Calculated properties

HSE06 run on CsLiWO₄ (cesium lithium tungsten oxide) (I-4) finished: formation energy = -2.29 eV per atom
PBEsol run on BaCaTe2 (R3m) finished: formation energy = -1.66 eV per atom
PBEsol run on Mg-Cd-Sc-In compound Mg₂CdSc₆In₃ (C2/m) finished: formation energy = -0.35 eV per atom
HSE06 run on Ni-Hg compound Ni₇Hg (Fm-3m) finished: formation energy = 0.03 eV per atom
r2SCAN run on MgSc₂SiO₆ (I4/m) finished: formation energy = -3.23 eV per atom
r2SCAN+SOC run on Au3Si (Cmmm) finished: formation energy = 0.23 eV per atom
HSE06 run on Cd₂ICl₃ (Cm) (remark: doubtful: it includes the strain energy of another functional's geometry) finished: formation energy = -1.08 eV per atom
r2SCAN run on Rb2CdCl2Br2 (I4/mmm) finished: formation energy = -1.83 eV per atom
r2SCAN run on Ti-Rh-Pd-Ga compound Ti₂RhPdGa₂ (P-6m2) finished: formation energy = -0.74 eV per atom
LDA run on K₂TiTaO₆ (potassium titanium tantalum oxide) (Fm-3m) finished: formation energy = -2.83 eV per atom
HSE06 run on Mg₂OS (I-42d) finished: formation energy = -2.05 eV per atom
PBEsol run on KAg₂CuO₂ (potassium silver copper oxide) (I4/mmm) finished: formation energy = -0.36 eV per atom